DFT results

formula; space group; case; theory; remark; result
Ca-Mg-In compound Ca3Mg3In2; P-62m, no. 189; (10-10) surface, 13.9 Å film; r²SCAN; -; density of states within about 0.2 eV of the Fermi level 0.729 states/eV per atom
TaSiC2; Cm; (010) surface, 8.1 Å film; GGA-PBEsol; -; surface energy 2.1 J/m2
rhodium platinum germanide (RhPtGe2); Pmn2_1, no. 31; (010) surface, 11.1 Å film; HSE06; -; density of states within about 0.2 eV of the Fermi level 0.438 states/eV per atom
chromium molybdenum boride (CrMo3B4); Cm, no. 8; -; OFR2; doubtful: it includes the strain energy of another functional's geometry; energy of mixing from CrB and MoB in the Cmcm structure 29.89 meV/atom
Sr2SeBr2; R-3m, no. 166; sheet, 1 layer; r²SCAN; doubtful: it includes the strain energy of another functional's geometry; formation energy -2.4 eV/atom
Pb6SSe5; C2/m, no. 12; -; MACE-MPA-0 (machine-learned potential); -; bulk modulus 44 GPa
Ba2TbNbO6; I4/m; -; HISS; -; largest spin moment on one atom 5.887 μB
TiSiO4 (titanium orthosilicate); P-42_1m, no. 113; (100) surface, 6.6 Å film; GGA-PBEsol; -; ionization potential 7.7 eV
hafnium tungsten carbide (Hf3WC4); C2/m, no. 12; -; PET-OMAD-S (machine-learned potential); -; formation energy -0.8 eV/atom
Si4C; Imm2, no. 44; neutral Si vacancy (site 3 of 5), 30-atom cell, C-rich; MACE-MPA-0 (machine-learned potential); doubtful: it relaxed to a cell whose proportions differ from the given one's by over 8%; formation energy 0.7 eV
Zr-Zn-In-Al compound ZrZnInAl; Pmmm, no. 47; -; GGA-PBEsol; -; density of states within about 0.4 eV of the Fermi level 0.279 states/eV per atom
Co-Ni-Cu compound Co4NiCu; P3m1, no. 156; -; GGA-PBEsol; -; "net spin moment of the cell 42.31 μB; largest spin moment on one atom 1.669 μB"